DFT results

HSE06 gives Ba₂Y₂TeSe₃H₂ (Fmmm, no. 69) a mean interatomic distance between tellurium and its 2 nearest neighbouring atoms of 2.975 Å. r2SCAN gives Rb₂In₂PoTe (P1̄, no. 2) a mean interatomic distance between tellurium and its 2 nearest neighbouring atoms of 2.983 Å. HSE06 gives CaIn₂TeS₃ (C2, no. 5) a mean interatomic distance between tellurium and its 2 nearest neighbouring atoms of 2.782 Å and a mean interatomic distance between sulfur and its 2 nearest neighbouring atoms of 2.487 Å.